Computed values

ordered Mg0.25Cd0.75Te (P-4m2) by PET-OMat-S (machine-learned potential) => bulk elastic modulus 35 GPa
V4Mo3Rh (P4/mmm) by PET-OMat-S (machine-learned potential) => formation energy per atom -0.17 eV per atom
ScKSnS4 (Imma) by r2SCAN => formation energy per atom -1.23 eV per atom
OF2 (Pnma), 6 GPa by LDA => me* 1.56 m_e
YSc2Al2N5 (R3m) by PBEsol => atomic volume 10.7 Å^3/atom
W2AuAl (I4/mmm) by MACE-MPA-0 (machine-learned potential) (remark: without LO-TO splitting) => highest Γ-point phonon frequency 217 cm^-1
Ba2SO (C2/m), P2/m order with 25% unlike pairs by HSE06 => calculated VBM–CBM gap 3.24 eV
InGeS3 (P-31m) by vdW-DF3-opt2 => me* 0.16 m_e
Na2LaSbSe4 (P2/m) by PBEsol => reciprocal of the direction-averaged inverse hole effective mass 0.404 m_e, polycrystalline shear modulus in the Voigt-Reuss-Hill approximation 21.45 GPa, Hill-averaged Young's modulus 54.06 GPa, Poisson's ratio (Voigt–Reuss–Hill average) 0.260, longitudinal sound speed in the polycrystalline material 3.687 km/s
CaIrFeP2 (I-4m2) by TM => atomic volume 14.7 Å^3/atom
C14H4Cl6N4 (P-1) by r2SCAN+D3(BJ)-ATM+SOC (remark: doubtful) => reciprocal of the direction-averaged inverse hole effective mass 3.883 m_e
MgBeSnPbP4 (Aem2) by PET-OMAD-S+D3(BJ) (machine-learned potential) => speed of sound (shear waves, polycrystal) 2.453 km/s, θD^el 292.3 K
AuCoO2 (P6_3/mmc), -1.5% [0001] uniaxial strain by PBEsol => atomic volume 10.7 Å^3/atom
Bi3SbSeTe5 (R3m) by HSE06+D3 => calculated smallest direct gap 0.767 eV
Ba2Cu3O5 (Cmmm) by PBEsol => unit-cell parameter a 3.963 Å, cell length b 19.39 Å, lattice parameter c 3.809 Å, mass per unit volume 6.187 g cm⁻³, mean NN distance 2.070 Å
Ag2CuAu9 (C2/m), (100) plane strained biaxially by -0.75% by HSE06 => density of states within about 0.4 eV of the Fermi energy 0.229 states/eV per atom, strain energy Es 1.314 meV atom⁻¹, average in-plane normal stress (+ tensile, − compressive) -1.551 GPa